Calculated properties

1. uncovered (111) face of rhodium, Ti atom (bonded to 4 I, and to 4 Rh of the surface) of intact adsorbed TiI4, coverage 1.01 per nm²: PBEsol ΔSCF on r²SCAN+rVV10 geometries (remark: its lab check passed, but had no case like this; partly dissociated, with a bond stretched by over 18%; its calibration, in a metal, may not carry over; at best metastable, as a reacted form is lower; less sure for a transition metal in a compound) core-level Ti 2p3/2 binding energy (from the Fermi level, calibrated to one measured line) 454.42 eV
2. bare TiN(100) surface, surface Ti atom (bonded to 5 N, and to I of the adsorbate; level with the adsorbate-free surface's top heavy atom) beside reacted HI (split into I (on Ti) and H (on Ti)), coverage 0.86 per nm²: r²SCAN ΔSCF on r²SCAN+rVV10 geometries (remark: its lab check passed, but had no case like this; its calibration, in a metal, may not carry over; other products may be lower) core-level Ti 2p3/2 binding energy (from the Fermi level, calibrated to one measured line) 455.08 eV
3. bare Ti(0001), surface Ti atom (bonded to 9 Ti, and to 2 Cl of the adsorbate; 0.2 Å above the adsorbate-free surface's top heavy atom) beside reacted HfCl4 (split into Cl2Hf (on Ti) and 2 × Cl (on Ti)), coverage 0.84 per nm²: PBEsol ΔSCF on r²SCAN+rVV10 geometries (remark: its lab check passed, but had no case like this; other products may be lower) core-level Ti 2p3/2 binding energy (from the Fermi level, calibrated to one measured line) 453.85 eV, core-level Ti 2p3/2 binding-energy shift (relative to the substrate's own line) 0.12 eV
4. surface-hydroxylated anatase TiO2(001) (4.7 OH_t/nm²), Ti atom (in C9H24N3Ti; bonded to 3 N, and to O of the surface) of the adsorbed product of the step O-H* + Ti(NEtMe)4 → O-Ti(NEtMe)3* + HNEtMe, coverage 0.78 per nm²: PBEsol ΔSCF on r²SCAN+rVV10 geometries (remark: its lab check passed, but had no case like this; the real surface's full reconstruction is left out; its calibration, in a metal, may not carry over; the product may have lower forms; less sure for a transition metal in a compound) core-level Ti 2p3/2 binding energy (from the vacuum level of the adsorbate-free surface, calibrated to one measured line) 460.60 eV
5. amorphous HfO2 layer between (001)-oriented Ti3AlC electrodes, Ti atom (bonded to 1 H at 1.96 Å, 2 C at 2.07 Å and 2 Al at 2.86 to 2.99 Å; bonded to the added H; 2.2 Å into the electrode from the electrode's other outer plane) at interstitial H (4.0 Å into the electrode from the electrode's outer plane) in a stack: r²SCAN ΔSCF (remark: atoms' shifts narrowly missed their lab check; one small model of the interface; the stack's own moments are left out) core-level Ti 2p3/2 binding energy (from the Fermi level, calibrated to one measured line) 454.15 eV, core-level Ti 2p binding-energy shift (relative to the mean line inside the electrode without the defect) -0.08 eV
6. NiSi(010) (clean surface, Pnma indexing, b = shortest axis), Ti atom (bonded to 4 O, and to 2 Ni of the surface) of intact adsorbed Ti(OMe)4, coverage 0.89 per nm²: PBEsol ΔSCF on r²SCAN+rVV10 geometries (remark: its lab check passed, but had no case like this; the thin slab distorts; the surface is metastable, as it has a lower form; partly dissociated, with a bond stretched by over 18%; its calibration, in a metal, may not carry over; less sure for a transition metal in a compound) core-level Ti 2p3/2 binding energy (from the Fermi level, calibrated to one measured line) 455.40 eV
7. 2×1-reconstructed Si(100) slab with both atoms of every dimer singly F-terminated, Ti atom (in C6H18N3Ti; bonded to 3 N, and to F of the surface) of reacted Ti(NMe2)4 (split into C6H18FN3Ti (with F from the slab, with no bond to the surface) and C2H6N (on Si)), coverage 0.85 per nm²: PBEsol ΔSCF on r²SCAN+rVV10 geometries (remark: its lab check passed, but had no case like this; its calibration, in a metal, may not carry over; other products may be lower; less sure for a transition metal in a compound) core-level Ti 2p3/2 binding energy (from the vacuum level of the adsorbate-free surface, calibrated to one measured line) 461.45 eV
8. amorphous Al2O3 with a surface OH density of 7.2 nm⁻², Ti atom (bonded to 4 O, and to O of the surface) of intact adsorbed Ti(OiPr)4, coverage 0.45 per nm²: r²SCAN ΔSCF on r²SCAN+rVV10 geometries (remark: its lab check passed, but had no case like this; one small patch, and a learned potential made the glass; the surface is metastable, as it has a lower form; its calibration, in a metal, may not carry over; a bond of the surface opens; less sure, as electrons probably drifted into a level that the hole pulls down; less sure for a transition metal in a compound) core-level Ti 2p3/2 binding energy (from the vacuum level of the adsorbate-free surface, calibrated to one measured line) 463.14 eV
9. TiSi2(001) (Strukturbericht C54, clean surface), surface Ti atom (bonded to H and 8 Si, and to Si of the adsorbate; level with the adsorbate-free surface's top heavy atom; one of 2 alike) beside reacted SiH3Cl (split into SiH3 (on Si and Ti) and Cl (on Ti)), coverage 0.64 per nm²: PBEsol ΔSCF on r²SCAN+rVV10 geometries (remark: its lab check passed, but had no case like this; the thin slab distorts; the surface is metastable, as it has a lower form; its calibration, in a metal, may not carry over; other products may be lower) core-level Ti 2p3/2 binding energy (from the Fermi level, calibrated to one measured line) 453.83 eV
10. monoclinic HfO2(010) slab contacted on both sides by TiN(001), with a surplus of 7.5 O atoms nm⁻², Ti atom (bonded to 5 N at 2.00 to 2.17 Å; 2.2 Å from the defect's centre; 4.5 Å into the electrode from the electrode's outer plane) at an N vacancy (4.4 Å into the electrode from the electrode's outer plane) in a stack: LAK ΔSCF on r²SCAN geometries (remark: atoms' shifts narrowly missed their lab check; one small model of the interface) core-level Ti 2p3/2 binding energy (from the Fermi level, calibrated to one measured line) 454.97 eV, core-level Ti 2p binding-energy shift (relative to the mean line inside the electrode without the defect) -0.05 eV
11. amorphous Ta2O5 with a surface OH density of 4.7 nm⁻², Ti atom (in Cl3Ti; bonded to 3 Cl, and to 3 O of the surface) of the adsorbed product of the step O-H* + TiCl4 → O-TiCl3* + HCl, coverage 0.79 per nm²: r²SCAN ΔSCF on r²SCAN+rVV10 geometries (remark: its lab check passed, but had no case like this; one small patch, and a learned potential made the glass; the surface is metastable, as it has a lower form; its calibration, in a metal, may not carry over; the product may have lower forms; less sure, as electrons probably drifted into a level that the hole pulls down; less sure for a transition metal in a compound) core-level Ti 2p3/2 binding energy (from the vacuum level of the adsorbate-free surface, calibrated to one measured line) 462.85 eV
12. amorphous HfO2 with 6.7 OH per nm², Ti atom (bonded to 4 O, and to 2 O of the surface) of intact adsorbed Ti(OMe)4, coverage 0.84 per nm²: HSE06 ΔSCF on r²SCAN+rVV10 geometries (remark: its lab check passed, but had no case like this; one small patch, and a learned potential made the glass; its calibration, in a metal, may not carry over; a bond of the surface opens; less sure, as electrons probably drifted into a level that the hole pulls down; less sure for a transition metal in a compound) core-level Ti 2p3/2 binding energy (from the vacuum level of the adsorbate-free surface, calibrated to one measured line) 462.64 eV
13. uncovered (111) face of iridium, Ti atom (in C6H18N3Ti; bonded to 3 N, and to 3 Ir of the surface) of the adsorbed product of the step Ti(NMe2)4 → Ti(NMe2)3* + NMe2*, coverage 0.98 per nm²: RPBE ΔSCF on r²SCAN+rVV10 geometries (remark: its lab check passed, but had no case like this; its calibration, in a metal, may not carry over; the product may have lower forms; less sure for a transition metal in a compound) core-level Ti 2p3/2 binding energy (from the Fermi level, calibrated to one measured line) 454.75 eV
14. monoclinic ZrO2(010) slab contacted on both sides by TiN(001), with a surplus of 5.5 O atoms nm⁻², Ti atom (bonded to 5 N at 1.93 to 2.16 Å and 1 F at 2.45 Å; bonded to the added F; 2.2 Å into the electrode from the electrode's outer plane) at interstitial F (2.4 Å into the electrode from the electrode's outer plane) in a stack: LAK ΔSCF on r²SCAN geometries (remark: atoms' shifts narrowly missed their lab check; one small model of the interface; includes a wider rearrangement of the stack; atoms move off their sites) core-level Ti 2p3/2 binding energy (from the Fermi level, calibrated to one measured line) 454.97 eV, core-level Ti 2p binding-energy shift (relative to the mean line inside the electrode without the defect) 0.06 eV
15. amorphous Al2O3 between TiN(001) electrodes with 5.2 more O per nm², Ti atom (bonded to 5 N at 1.94 to 2.14 Å and 1 O at 2.17 Å; bonded to the added O; 2.2 Å into the electrode from the electrode's other outer plane) at O on N's site (4.3 Å into the electrode from the electrode's outer plane) in a stack: LAK ΔSCF on r²SCAN geometries (remark: atoms' shifts narrowly missed their lab check; one small model of the interface; the stack has a lower, rebuilt form) core-level Ti 2p3/2 binding energy (from the Fermi level, calibrated to one measured line) 455.22 eV, core-level Ti 2p binding-energy shift (relative to the mean line inside the electrode without the defect) 0.30 eV